DFT results

## Cu2SnP2(11-20) (space group P-3m1, trigonal), d_slab = 7.6 Å
SevenNet-0 (machine-learned potential) results
surface energy: 0.57 J/m²

## ordered PbSe0.75Te0.25 (space group C2/m, monoclinic), neutral Se-on-Pb antisite defect (site 5 of 5), supercell size: 32 atoms, reference: pure elements
r²SCAN results
defect formation energy: 2.03 eV

## SrMg2PtGe(100) (space group I4mm, tetragonal), d_slab = 8.8 Å
PBEsol results
density of states within about 0.2 eV of the Fermi level: 0.559 states/eV per atom

## CaPdO3 (space group Cmcm, orthorhombic), neutral Pd-on-Ca antisite defect, 30-site supercell
DD-r²SCANH results
computed widest gap near the Fermi level: 1.681 eV
computed gap between filled and empty levels: 1.681 eV
net spin moment of the cell: 2 μB
largest spin moment on one atom: 1.245 μB

## NdO2 (space group C2/m, monoclinic)
r²SCAN results
computed band gap: 1.79 eV

## Ge2Te3 (space group R-3m, rhombohedral)
r²SCAN+rVV10 results
volume: 27.4 Å³ per atom

## ZrTi2Pd4Sb4 (space group I-42m, tetragonal)
r²SCAN results
mean electron mass: 1.64 electron masses

## La3CuAl3Si2 (space group P31m, trigonal), neutral Al vacancy, supercell size: 27 atoms, reference: pure elements
r²SCAN+D3(BJ)-ATM results
defect formation energy: 1.28 eV